formula; space group; theory; result
Mn2ZnGe (manganese zinc germanide); P4/mmm, No. 123; r2SCAN meta-GGA; resistivity–mean free path product along the worst axis 28.0 ×10⁻¹⁶ Ω m²
TaCrZn intermetallic; R-3m, No. 166; r2SCAN meta-GGA; "resistivity–mean free path product along the worst axis 35.5 ×10⁻¹⁶ Ω m²; current spin polarisation P -14 %"
WMoB (tungsten molybdenum boride); Fmmm, No. 69; r2SCAN meta-GGA; resistivity–mean free path product along the worst axis 9.24 ×10⁻¹⁶ Ω m²
SrFe2Al10 intermetallic; Cmcm, No. 63; r2SCAN meta-GGA; resistivity–mean free path product along the worst axis 56.2 ×10⁻¹⁶ Ω m²
Y2MnNi2 intermetallic; Immm, No. 71; r2SCAN meta-GGA; resistivity–mean free path product along the worst axis 25.6 ×10⁻¹⁶ Ω m²
La2CuGa4Al3; P-4m2; r2SCAN meta-GGA; resistivity–mean free path product along the worst axis 53.3 ×10⁻¹⁶ Ω m²
Zr3IrPt2Al3 intermetallic; P-62m, No. 189; r2SCAN meta-GGA; resistivity–mean free path product along the worst axis 31.3 ×10⁻¹⁶ Ω m²
Mg2PdIn2 intermetallic; I41/amd, No. 141; r2SCAN meta-GGA; resistivity–mean free path product along the worst axis 11.3 ×10⁻¹⁶ Ω m²